{"formula": "interfacial Ge dangling bond (Si₂Ge back-bonds) at SiO2 on unstrained Si0.5Ge0.5(001)", "case": "0.9 Å into the Si0.5Ge0.5 from interface 1, total charge 0, reaction: Ge• + HCl → Ge-Cl + H", "xc": "LC-ωPBE", "remark": "one path at one site in one model; the released atom ends up bonded, not free; an end point may not be fully relaxed; the path dips below its start; the path dips below its end; the products have a lower arrangement; not checked against measurements", "energy change of the reaction (products minus reactants) [eV]": -0.27}
{"formula": "pristine Al-O bond near the interface of amorphous Al2O3 on one-layer WSe2", "case": "1.8 Å into the amorphous Al2O3 from interface 1, total charge 0, reaction: among the atoms of Al-O + H2, a step that breaks Al-O and H-H and forms Al-H, Al-O and O-H", "xc": "RPBE", "remark": "one path at one site in one model; not checked against measurements", "energy change of the reaction (products minus reactants) [eV]": 0.41}
{"formula": "V_O defect in the vicinity of the interface between HfO2/SiO2 and Si0.5Ge0.5(001) coherently strained to Si", "case": "0.3 Å into the Si0.5Ge0.5 from interface 1, the upper (001) face of Si0.5Ge0.5 against SiO2, total charge 0, reaction: Si-Si + HF → Si-F + H-Si", "xc": "RPBE", "remark": "one path at one site in one model; an end point may not be fully relaxed; the path dips below its start; not checked against measurements", "energy change of the reaction (products minus reactants) [eV]": -0.76}
{"formula": "threefold-coordinated Ga atom with one dangling bond and three N neighbours, near the interface between SiO2 and the polar faces of GaN", "case": "0.7 Å into the GaN from interface 1, the Ga face, (0001), of GaN against SiO2, total charge 0, reaction: among the atoms of Ga• + H2S, a step that breaks Ga-O, Ga-O and S-H and forms Ga-H and Ga-S", "xc": "HSE06 hybrid DFT", "remark": "one path at one site in one model; not checked against measurements", "energy change of the reaction (products minus reactants) [eV]": -1.13}
{"formula": "O vacancy near the nitrided SiO2/4H-SiC interface (polar faces)", "case": "0.4 Å into the amorphous SiO2 from interface 1, the Si face, (0001), of 4H-SiC against nitrided SiO2, total charge 0, reaction: Si-Si + NH3 → Si-NH2 + H-Si", "xc": "HISS", "remark": "one path at one site in one model; an end point may not be fully relaxed; may include a change elsewhere in the stack; the path dips below its start; not checked against measurements", "energy change of the reaction (products minus reactants) [eV]": -0.83}
{"formula": "intact Si-N bond near the Si3N4/Si interface on the (001) face", "case": "1.8 Å into the amorphous Si3N4 from interface 1, total charge 0, reaction: among the atoms of Si-N + H2O, a step that breaks Si-N and O-H and forms Si-O and N-H", "xc": "r2SCAN meta-GGA", "remark": "one path at one site in one model; not checked against measurements", "energy change of the reaction (products minus reactants) [eV]": -0.22}
{"formula": "regular Al-O bond in the near-interface region of Al2O3 on the (0001) surface of GaN", "case": "1.1 Å into the amorphous Al2O3 from interface 2, the N face, (000-1), of GaN against Al2O3, total charge 0, reaction: among the atoms of Al-O + HF, a step that breaks Al-O and O-H and forms Al-O and O-H", "xc": "HSE06 hybrid DFT", "remark": "one path at one site in one model; not checked against measurements", "energy change of the reaction (products minus reactants) [eV]": 0.38}
{"formula": "arsenic dangling bond with two Ga and one In back-bond neighbors near the interface between Al2O3 and In0.5Ga0.5As(110)", "case": "1.1 Å into the In0.5Ga0.5As from interface 2, the lower (110) face of In0.5Ga0.5As against Al2O3, total charge 0, reaction: As-H → bare As + H on a nearby anion", "xc": "RPBE", "remark": "one path at one site in one model; an end point may not be fully relaxed; the path dips below its start; not checked against measurements", "energy change of the reaction (products minus reactants) [eV]": 0.33}
{"formula": "an In dangling bond (backed by two As and one O) near the interface of HfO2 on In-terminated InAs(001)", "case": "0.3 Å into the InAs from interface 1, the upper cation-terminated (001) face of InAs against HfO2, total charge 0, reaction: among the atoms of In• + HF, a step that breaks As-In and F-H and forms As-H", "xc": "r²SCAN+rVV10", "remark": "one path at one site in one model; not checked against measurements", "energy change of the reaction (products minus reactants) [eV]": -0.38}
{"formula": "interfacial As dangling bond (two Ga and one As back-bond) in Al2O3 on As-terminated GaAs(001)", "case": "1.6 Å into the GaAs from interface 2, the lower As-terminated (001) face of GaAs against Al2O3, total charge +1, reaction: As-H + H in a bond of the channel → bare As + H2", "xc": "HSE06 hybrid DFT", "remark": "one path at one site in one model; the bonds that change differ from those named; an end point may not be fully relaxed; not checked against measurements", "energy change of the reaction (products minus reactants) [eV]": 1.31}
{"formula": "regular Hf-O bond near the interface of an orthorhombic Hf0.5Zr0.5O2(100) film on amorphous SiO2", "case": "0.2 Å into the orthorhombic Hf0.5Zr0.5O2 from interface 1, total charge 0, reaction: among the atoms of Hf-O + HF, a step that breaks Zr-O, Hf-O, Hf-O, Hf-O, Si-O and F-H and forms Zr-O, Hf-O, Hf-O, Si-F and O-H", "xc": "HISS", "remark": "one path at one site in one model; an end point may not be fully relaxed; the path dips below its end; not checked against measurements", "energy change of the reaction (products minus reactants) [eV]": 0.06}
{"formula": "regular hafnium–oxygen bond near the interface of HfO2 on germanium(001)", "case": "1.8 Å into the amorphous HfO2 from interface 1, the upper (001) face of Ge against HfO2, total charge 0, reaction: among the atoms of Hf-O + H2O, a step that breaks Ge-Ge, O-Hf, O-Hf, Hf-O and O-H and forms Ge-O, Hf-O, Hf-O and O-H", "xc": "RPBE", "remark": "one path at one site in one model; an end point may not be fully relaxed; the path dips below its start; not checked against measurements", "energy change of the reaction (products minus reactants) [eV]": -0.72}